{"formula": "4H-SiC", "sg": "P63mc", "case": "La on C's site, 4H polytype, hexagonal (h) C site, charge -1, La relaxed off the site, no free-carrier scattering, averaged over directions", "xc": "HSE06 (partly with r2SCAN force constants) + T-matrix and Boltzmann transport", "remark": "the same calculation in r2SCAN missed its lab check on dopants that give free carriers; the defect's scattering is probably a little low; from a small supercell, whose images affect the defect strongly", "phonon thermal conductivity at 300 K and a defect density of 1 × 10¹⁷ cm⁻³ [W m⁻¹ K⁻¹]": 464, "κ_lat(300 K) at a defect concentration of 1×10¹⁸ cm⁻³ [W m⁻¹ K⁻¹]": 420, "lattice heat conductivity for 1 × 10¹⁹ defects per cubic centimeter at 300 K [W m⁻¹ K⁻¹]": 291, "κ_latt(300 K) at a defect concentration of 1×10²⁰ cm⁻³ [W m⁻¹ K⁻¹]": 117}